Computed values

tetragonal strontium nickel tungstate, (001) surface, outermost layer NiWO4, subsurface Sr2O2, from the bulk band edges by HSE06 hybrid DFT -> E_vac − E_VBM 7.00 eV
tetragonal Ba8Bi4OF2 (space group I4/mmm), (001) surface, outermost layer Ba, subsurface Bi, from the bulk band edges by HSE06 hybrid DFT -> E_vac − E_VBM 2.81 eV
perovskite SrTaO2N (space group I4/mcm), (100) surface, ending in O over SrTaN, from the bulk band edges by HSE06 hybrid DFT -> E_vac − E_VBM 5.36 eV
AgSCN (space group C2/c), (11-1) surface, ending in S over AgC, from the bulk band edges by r2SCAN meta-GGA -> E_vac − E_VBM 5.75 eV
monoclinic Ba2MnO3 (space group C2/c), (010) surface, outermost layer 2 Ba, subsurface 2 O, from the bulk band edges by r²SCAN+U -> E_vac − E_VBM 2.14 eV
monoclinic Sr6Bi2PN (space group P2_1/c), (10-1) surface, outermost layer Sr, subsurface Sr and Sr, from the bulk band edges by HSE06 hybrid DFT -> E_vac − E_VBM 2.40 eV
orthorhombic Rb2AgVS4 (space group Fddd), (010) surface, outermost layer 2 S, subsurface Rb2AgV, from the bulk band edges by r²SCAN+rVV10 -> E_vac − E_VBM 5.33 eV
PdSiSe3 (space group C2/m), (001) surface, ending in Se over Si, from the bulk band edges by HSE06 hybrid DFT -> E_vac − E_VBM 6.20 eV
trigonal C2H5CuINS (space group P31c), (11-20) surface, outermost layer Cu, subsurface Cu and I, from the bulk band edges by r²SCAN+rVV10 -> E_vac − E_VBM 5.41 eV
tetragonal CrGeWO6 (space group P4_2nm), (100) surface, outermost layer 3 O, subsurface CrGeW, from the bulk band edges by r²SCAN+U -> E_vac − E_VBM 7.02 eV
AlVO4 (space group C2221), (110) surface, ending in O over AlVO2, from the bulk band edges by r2SCAN meta-GGA -> E_vac − E_VBM 8.78 eV
orthorhombic Sr3GaP3 (space group Cmce), (001) surface, outermost layer Sr, subsurface 2 Sr, from the bulk band edges by HSE06 hybrid DFT -> E_vac − E_VBM 3.58 eV